According to hybrid DFT (HSE06), the Y–Sr complex (Y_Hf–Sr_Hf) in o-hafnia (space group Pca2₁) (charge 0, spin 1/2, about C1 symmetry, nucleus: Hf with 7 O at 2.06 to 2.27 Å, 2.1 Å from the atom with the most spin) (remark: a lower, rearranged state exists; the electron may be partly the host's own) has a Voronoi spin population of the atom of -0.012 electrons, a s-projected spin magnetization within the atom's PAW sphere of -0.001 electrons, a spin-up minus spin-down p occupation in the atom's PAW sphere of -0.001 electrons and a d-projected spin magnetization within the atom's PAW sphere of -0.012 electrons.
According to transition-state theory on rev-vdW-DF2//r2SCAN+rVV10, the reaction O-H* + InEt3 → O-InEt2* + C2H6 (first ligand exchange) on α-cristobalite SiO₂(101) at a hydroxyl coverage of 4.9 nm⁻² (one OH per silanol Si) (cell area 1.63 nm²) (remark: r2SCAN+rVV10 missed its lab check on barriers) has a log_10 k(100 °C) for barrier crossing by the adsorbed reactant (k in s⁻¹) of 7.8, a log_10 k(200 °C) for barrier crossing by the adsorbed reactant (k in s⁻¹) of 8.8, a log_10 k(300 °C) for barrier crossing by the adsorbed reactant (k in s⁻¹) of 9.4 and a log_10 k(400 °C) for barrier crossing by the adsorbed reactant (k in s⁻¹) of 9.9.